First-principles data

Crystal & Space group & Case & Theory & Remark & Result \\
\hline
rhombohedral AgScTe2 & R3m & (11-20) facet, 4.2 Å film & DFT-HSE06 & - & ionization potential 5.98 eV \\
Ti2MnPt2PdAl2 & P-4m2 & neutral Al vacancy, 32-atom cell & HISS & - & density of states within about 0.4 eV of the Fermi level 0.321 states/eV per atom \\
hexagonal ZnV2N & P63/mmc & (10-10) facet, 12.4 Å film & PET-MAD-S 1.6 (machine-learned potential) & - & surface energy 2.55 J/m² \\
tetragonal SnNi2La2 & P4/mbm & (100) facet, 11.2 Å film & PET-OMat-S (machine-learned potential) & - & surface energy 0.92 J/m² \\
cubic ordered Mg0.25Cd0.75Te & P-43m & - & SCAN & - & energy of formation -0.61 eV per atom \\
orthorhombic W2VSi6 & C222 & - & PET-OMAD-S (machine-learned potential) & without LO-TO splitting & top optical phonon 433 cm⁻¹ \\
monoclinic TiS2I2 & C2/m & - & HSE06+D3 & - & volume 29.3 Å³ per atom \\
hexagonal LiKS & P63/mmc & (11-20) facet, 4.2 Å film & DFT-PBEsol & - & ionization potential 3.58 eV \\
tetragonal AuZr8 & I4/mmm & (110) facet, 13.5 Å film & DFT-r2SCAN & - & mean distance to the nearest neighbour 3.049 Å; distance between the film's outermost nuclei 11.16 Å; shortest distance between two atoms 2.997 Å \\
K2IrO4 & C2/m & - & DFT-HSE06 & - & largest spin moment on one atom 0.434 μB \\
In3Ru & - & (100) slab, about 10 Å thick, with Al for the outermost In & DFT-PBEsol & - & work function 4.34 eV \\
sillimanite (Al2SiO5) & - & arsenic dopant on a silicon site, 1 in 4 & DFT-r2SCAN & - & net spin moment of the cell 1 μB; largest spin moment on one atom 0.209 μB \\
211 MAX phase AlTa2C & - & silver dopant on a tantalum site, 1 in 16 & DFT-HSE06 & - & substitution energy 3.57 eV \\
tetragonal Mg2BaAs2 & I4/mmm & (100) facet, 12.9 Å film & DFT-HSE06 & - & calculated smallest direct gap 0.999 eV \\
monoclinic Al2Pt7Ca3 & C2/m & neutral aluminum-on-calcium antisite (20-fold site), 36-atom cell, from the pure elements & MACE-MPA-0 (machine-learned potential) & - & defect formation energy 2.19 eV \\
Ti3Ag2 & I4/mmm & - & DFT-r2SCAN & - & density of states within about 0.4 eV of the Fermi level 1.036 states/eV per atom \\